{"formula": "AlN(0001) with 0.75 ML F (three per four top-layer Al atoms)", "case": "recoil ejection of AlF2 from the surface, whole-group outward normal kick of AlF₂ (shared ligands counted), surface bonds 3 Al-N + 2 F-Al, Al depth 1.69 Å below the highest atom, 1.00 nm² cell at 0 K", "xc": "r2SCAN", "remark": "not checked against measurements", "ΔE for removal of neutral AlF₂ to infinity (all atoms frozen) [eV]": 13.87}
{"formula": "non-crystalline SiO₂ with OH, rearranged, then with added HF at an areal density of 2.8 nm⁻²", "case": "recoil ejection of SiF2 from the surface, COM kick to SiF₂ along the outward normal, 2 Si-O bonds to slab, group's Si at depth 3.09 Å from topmost atom, A_cell = 1.45 nm², T = 0 K", "xc": "HSE06 on r2SCAN geometries", "remark": "not checked against measurements; a learned potential made the glass", "ΔE for removal of neutral SiF₂ to infinity (all atoms frozen) [eV]": 10.04}
{"formula": "hydroxylated monoclinic HfO2(-111), with 2.3 terminal OH and 2.3 bridging OH per nm²", "case": "recoil ejection of OH from the surface, kick along the outward normal to the group OH as a whole, which has 2 O-Hf bonds to the surface and whose O lies 1.22 Å below the highest atom, 1.31 nm² cell at 0 K", "xc": "RPBE on r2SCAN geometries", "remark": "not checked against measurements", "ΔE for removal of neutral OH to infinity (all atoms frozen) [eV]": 6.09}
{"formula": "initially bare Mo(110), then modified (added H: 14.3 per nm²)", "case": "recoil ejection of H from the surface, kick along the outward normal to the H atom, which has 3 H-Mo bonds to the surface and is outermost, 0.84 nm² cell at 0 K", "xc": "r2SCAN", "remark": "this method missed its lab check on differences between elements' cohesive energies", "frozen-geometry removal energy E_rem of neutral H [eV]": 3.16}
{"formula": "adsorbate-free monoclinic ZrO₂(1̄11)", "case": "recoil ejection of O from the surface, outermost O atom held by 2 O-Zr bonds to the surface, recoil direction 50° from the outward normal with random open azimuth, 1.33 nm² cell, 0 K", "xc": "RPBE on r2SCAN geometries", "remark": "not checked against measurements", "frozen-geometry removal energy E_rem of neutral O [eV]": 8.94}
{"formula": "H/Si(111) at 1 ML on top Si sites, with an excess of 1.7 H per nm²", "case": "recoil ejection of H from the surface, PKA: outermost H with 1 H–Si bond to the surface, direction: outward normal, cell: 1.15 nm², temperature: 0 K", "xc": "RPBE on r2SCAN geometries", "remark": "the same calculation in r2SCAN missed its lab check on differences between elements' cohesive energies", "frozen-geometry removal energy E_rem of neutral H [eV]": 3.30}
{"formula": "α-Al₂O₃(0001) slab with O exchanged for 2 F at a density of 0.7 per nm², starting from the clean surface", "case": "recoil ejection of F from the surface, T = 0 K, cell area A = 1.37 nm², outward recoil ⊥ surface, F bound to 3 substrate Al atoms, height −2.33 Å relative to the topmost atom", "xc": "r2SCAN", "remark": "not checked against measurements", "frozen-geometry removal energy E_rem of neutral F [eV]": 7.89}
{"formula": "surface obtained by adding 7.3 F atoms per nm² to bare Al(111)", "case": "recoil ejection of AlF from the surface, COM kick to AlF along the outward normal, 3 Al-F bonds to slab, group's Al at depth 1.58 Å from topmost atom, A_cell = 0.83 nm², T = 0 K", "xc": "r2SCAN+rVV10 on r2SCAN geometries", "remark": "the same calculation in r2SCAN missed its lab check on differences between elements' cohesive energies", "ΔE for removal of neutral AlF to infinity (all atoms frozen) [eV]": 6.99}
{"formula": "surface obtained by adding 9.1 F atoms per nm² to bare Cu(111)", "case": "recoil ejection of F from the surface, F knocked outward at 0° to the surface normal, no atom higher, 3 F-Cu bonds to the substrate, 0.66 nm² supercell at 0 K", "xc": "RPBE on r2SCAN geometries", "remark": "the same calculation in r2SCAN missed its lab check on differences between elements' cohesive energies", "frozen-geometry removal energy E_rem of neutral F [eV]": 3.30}
{"formula": "Si₀.₅Ge₀.₅(100)-(2×1):H, one H per dimer atom, with an added O areal density of 0.8 nm⁻²", "case": "recoil ejection of SiH from the surface, kick along the outward normal to the group SiH as a whole, which has 1 Si-Si, 1 Si-Ge and 1 Si-O bonds to the surface and whose Si lies 1.38 Å below the highest atom, 1.22 nm² cell at 0 K", "xc": "PBEsol on r2SCAN geometries", "remark": "not checked against measurements", "ΔE for removal of neutral SiH to infinity (all atoms frozen) [eV]": 8.11}
{"formula": "Ge(100)-(2×1), with one Cl on each dimer atom", "case": "recoil ejection of GeCl from the surface, kick 50° from the outward normal at a random open azimuth to the group GeCl as a whole, which has 3 Ge-Ge bonds to the surface and whose Ge lies 2.03 Å below the highest atom, 1.28 nm² cell at 0 K", "xc": "r2SCAN+rVV10 on r2SCAN geometries", "remark": "the same calculation in r2SCAN missed its lab check on differences between elements' cohesive energies", "ΔE for removal of neutral GeCl to infinity (all atoms frozen) [eV]": 5.09}
{"formula": "fluorinated rutile GeO2(110), with 5.6 terminal F and 5.6 bridging F per nm²", "case": "recoil ejection of GeF from the surface, kick along the outward surface normal applied to GeF as a unit, bridging ligands included, 4 Ge-O, 1 Ge-F and 1 F-Ge surface bonds, Ge 1.96 Å beneath the topmost atom, 1.07 nm² supercell, T = 0 K", "xc": "r2SCAN+rVV10 on r2SCAN geometries", "remark": "not checked against measurements", "ΔE for removal of neutral GeF to infinity (all atoms frozen) [eV]": 13.60}